First-principles data

With r²SCAN ΔSCF on r²SCAN+rVV10 geometries, we obtain for an N atom (in C9H24HfN3; bonded to 2 C and Hf; one of 3 alike) of the adsorbed product of the step Si-H* + Hf(NEtMe)4 → Si-Hf(NEtMe)3* + HNEtMe on Si(100)-(2×1), with one H on each dimer atom (coverage 0.85 per nm²) (remark: its lab check passed, but had no case like this; the product may have lower forms) a core-level N 1s binding energy (from the vacuum level of the adsorbate-free surface, calibrated to one measured line) of 402.74 eV. With rev-vdW-DF2, we obtain for the decomposition of surface-bound N2H4 to surface-bound NH2NH and H on Mo(110) with 8.0 coadsorbed O atoms per nm² (cell cross-section 1.12 nm^2) (remark: not checked against measurements) a reaction energy (each species adsorbed separately) of -0.74 eV. With ωB97X-D3(BJ), we obtain for gaseous PbCl4⁻ (doublet, anion of: lead tetrachloride) a Hirshfeld charge on the Pb atom of 0.41 e, a Hirshfeld charge on each Cl atom of -0.35 e, a Hirshfeld spin population on the Pb atom of 0.22 and a Hirshfeld spin population on each Cl atom of 0.19. Calculations on the reaction [C2H3O2]* + Ru(acac)3 → acac* + [C2H3O2]Ru(acac)2 (Ru(acac)3 = tris(acetylacetonato)ruthenium) at a full inhibitor layer of acetic acid (bound by AcOH + NH2* → C2H3O2* + NH3; 4.3 per nm²), less one molecule per cell, on a-Si3N4 surface bearing 4.3 NH2 groups and 4.3 NH groups per nm² (1.16 nm² surface unit cell, gas-phase pressure of 10 Pa) with transition-state theory on HSE06-D3(BJ)//r²SCAN+rVV10 (remark: not checked against measurements; its edge-sharing tetrahedra may be unusually reactive; one patch of a glass that a learned potential made; the slab has a lower form; with estimated vibrations) yield a log10 of the rate constant of the reaction from the adsorbed state in s⁻¹ (250 °C) of -24.3. With ωB97X-D3(BJ), we obtain for gaseous CaMe2⁺ (doublet, cation of: dimethylcalcium) a Hirshfeld charge on the Ca atom of 1.08 e, a least positive Hirshfeld charge on one methyl ligand of -0.30 e, a most positive Hirshfeld charge on one methyl ligand of 0.21 e, a Hirshfeld spin population on the Ca atom of 0.11, a lowest Hirshfeld spin population on one methyl ligand of 0.03 and a highest Hirshfeld spin population on one methyl ligand of 0.86. With one-shot HSE06 on r²SCAN+rVV10 orbitals and geometries, we obtain for a substrate-free ZrO2 film 16 cation layers thick, cut parallel to the (110) plane of the monoclinic P21/c crystal (pristine surface) (remark: not checked against measurements; the k-mesh can miss a band edge) an electron affinity (from the bulk band edge, mean of both faces) of 1.54 eV. Calculations on Gd-substituted polar orthorhombic Hf0.5Zr0.5O2 with Gd on 6.25% of cation sites and 1.56% of the O sites vacant to compensate it ((111) film, 0% biaxial strain, one Hf15Zr15Gd2O63 SQS) with r²SCAN (remark: not checked against measurements) yield a mean static permittivity (at fixed strain) of 23.9, a static permittivity normal to the film (at fixed strain) of 23.6, a mean optical permittivity of 4.81, a static permittivity along the long axis a (at fixed strain) of 20.6, a static permittivity along b (at fixed strain) of 25.4 and a static permittivity along the polar axis c (at fixed strain) of 25.7. Calculations on La2CuGe6 (Amm2) (r2SCAN structure, axes b < a < c) with r²SCAN with spin–orbit coupling + Boltzmann transport with a constant relaxation time (remark: the same calculation in r2SCAN missed its lab check on Hall coefficients for a constant mean free path; so anisotropic that a polycrystal's value can lie far from the mean) yield an ordinary weak-field Hall coefficient at 295 K (negative if electron-like) (field along a) of 4.19 ×10⁻¹⁰ m³/C, an ordinary weak-field Hall coefficient at 295 K (negative if electron-like) (field along b) of 11.5 ×10⁻¹⁰ m³/C, an ordinary weak-field Hall coefficient at 295 K (negative if electron-like) (field along c) of 2.80 ×10⁻¹⁰ m³/C and an ordinary weak-field Hall coefficient at 295 K (negative if electron-like) (averaged over directions) of 6.18 ×10⁻¹⁰ m³/C. With PBE0-D3(BJ)//ωB97X-D3(BJ), we obtain for the gas-phase reaction HfCpCl3 + cyclo[OSiH2OSiH2OSiH2] → Hf(OSiH2OSiH2OSiH2(cyclo[CHCHCHCHCH]))Cl3 (second reactant: a molecular model of a siloxane ring of three Si; surface modeled: silica) (remark: not checked against measurements) an activation enthalpy at 298 K (from separated reactants, singlet path) of 170.2 kJ/mol. Calculations on Rh5B4 (#194) with r²SCAN+rVV10//rev-vdW-DF2 (remark: not checked against measurements; has imaginary modes) yield a harmonic enthalpy of formation at 298 K of -0.422 eV/atom. With PBEsol on HSE06 geometries, we obtain for a vacancy of N in h-BN (P63/mmc) (at the measured lattice, charge 0, spin 1/2, about Cs symmetry, nucleus: N with 3 B at 1.44 to 1.45 Å, 3.12 Å from the atom with the most spin) an isotropic ¹⁴N hyperfine coupling a of 2.90 MHz, an axial ¹⁴N hyperfine coupling b (A∥ = a + 2b) of 0.73 MHz, a quadrupole coupling eQVzz/h of ¹⁴N of 0.16 MHz and a net spin on the atom (in its Voronoi cell) of 0.016 electrons. With ωB97M-V/SMD//B3LYP-D4 with 12 explicit outer waters, we obtain for the aqueous equilibrium [CrO3Cl]⁻ + Cl⁻ + H⁺ ⇌ [CrO2Cl2(OH)]⁻ (remark: not checked against measurements, and ωB97M-V/SMD's mean absolute error on binding constants is 1.8 log units; a species often fell apart among outer waters) a log10 of the equilibrium constant at 25 °C of -11.7 and a standard Gibbs energy of reaction at 25 °C of 67.0 kJ/mol.